We ran HSE06-D3(BJ)//r²SCAN+rVV10 on the reaction Al* + 3 F* + PEt3(g) → Al vacancy + AlF3(PEt3)(g) at a top Al atom (originally bonded to 5 F) on five-coordinate site of α-AlF3(01-12) (1.92 nm² supercell) (remark: not checked against measurements) and found that its energy of the overall reaction per atom removed is 3.45 eV.